Rb4CdP2 (R-3m), Ge substituting for P, 1 in 8 / HSE / substitutional energy 1.55 eV
AgPt2Sc (I4/mmm), Li incorporated on the Ag sublattice (Li_Ag), 1 out of 8 / HSE / substitutional energy -0.74 eV
BiCu2O2Se2Y (P4mm), Br incorporated on the Se sublattice (Br_Se) (site 1 of 2), 1 out of 8 / HSE (remark: doubtful: the cell, or its vacuum, may be too small for this result) / substitutional energy 1.25 eV
Ag3AuSe2 (I4132), Sb substituting for Se, 1 in 8 / r²SCAN / substitutional energy 0.98 eV
PtIn2 (Fm-3m), Sn substituting for Pt, 1 in 8 / LAK (remark: doubtful: it includes the strain energy of another functional's geometry) / substitutional energy 2.07 eV
Ir2MgSc3 (P4/mmm), Ca incorporated on the Mg sublattice (Ca_Mg), 1 out of 4 / HSE / substitutional energy 0.75 eV
1T'-TaTe2 (C2/m), Hf incorporated on the Ta sublattice (Hf_Ta) (site 1 of 2), 1 out of 9 / rVV10 / substitutional energy -0.98 eV
FeCoHfSi2 (I-4m2), Au substituting for Co, 1 in 5 / HSE (remark: doubtful: it includes the strain energy of another functional's geometry) / substitutional energy 1.30 eV